DFT results

Task: estimate the r2SCAN+rVV10 result for a single Ta adatom at a close-packed step of Pt(100) (remark: the adatom is metastable, as it's lower once it enters or rearranges the surface).
Answer: distance to the nearest Pt atom at the step's foot 2.48 Å, adatom Bader charge at the step's foot 1.66 e and absolute value of the Hirshfeld magnetic moment at the step's foot 0.00 Bohr magnetons